Formula; Space group; System; Theory; Remark; Net spin moment of the cell [μB]; Largest spin moment on one atom [μB]
CsBeBr₃; C2/m; Te(Br) (5-fold site), 1 in 24; PBEsol; -; 1; 0.347
Zr₃GeO₈; I4̄2m; Ir(Ge), 1 in 4; PBEsol; -; 1; 0.492
Cu₂MnZrS₄; Fmm2; Cd(Cu), 1 in 8; LDA; -; 0.935; 3.842
CsCuCdSe₂; Cmme; I(Se), 1 in 12; r²SCAN+rVV10; doubtful: the moment doesn't fit the electron count, so bands are partly filled on this k-mesh; 0.668; 0.083
cesium hexafluorosilicate; Fm3̄m; In(Si), 1 in 4; r²SCAN; -; 1; 0.128
wurtzite magnesium telluride; -; Co(Mg), 1 in 24; LDA; -; 3; 2.287
wolframite-type magnesium tungstate; -; Ni(Mg), 1 in 8; PBEsol; -; 2; 1.535
rhombohedral lanthanum gallate; -; Pb(Ga), 1 in 8; PBEsol; -; 0.997; 0.191
NbVO₅; Pnma; Zr(V), 1 in 4; PBEsol; doubtful; 0.478; 0.059
FeBi₂F₈; C2/m; V(F)⁰ (2-fold site), 33-atom cell; PBEsol; doubtful: the moment doesn't fit the electron count, so bands are partly filled on this k-mesh; 11.63; 3.529
silver thioarsenate; I4̄2m; Bi(S), 1 in 32; SCAN+rVV10; -; 1; 0.248
MgPbSSe; P6̄m2; P(S) (next to 6 Mg), 1 in 8; r²SCAN; doubtful: the moment doesn't fit the electron count, so bands are partly filled on this k-mesh; 0.889; 0.409